Compound  Space group  System  Functional  Remark  Result
Ta  No. 229  substrate-free layer, 1.17 nm thick, parallel to the (110) plane, 5 monolayers  PBEsol + non-self-consistent spin-orbit coupling on rescaled r2SCAN geometries  -  density of states at the Fermi level 1.35 states/(eV atom)
non-crystalline In–Ga–Zn oxide with [In]:[Ga]:[Zn] = 2:1:1  -  O atom (bonded to 3 In and 1 Zn; to 2 In and 1 Zn without the defect; 3.43 Å from the defect) at an O vacancy holding one H (charge +1; as H on metal; the missing O was bonded to 1 Ga and 2 Zn; nearest metals Ga at 1.9 Å, Zn at 2.0 Å, Zn at 2.8 Å, Zn at 3.0 Å and Zn at 3.3 Å)  r2SCAN meta-GGA  not checked against measurements; a learned potential made the glass; without the cell's charged background, about 0.2 eV higher per unit of positive charge; with the core hole its sign may differ  initial-state ΔBE(O 1s) vs. the O mean in the defect-free film 0.14 eV; initial-state O 1s core-level shift (CLS) from the same atom's binding energy in the pristine structure 0.00 eV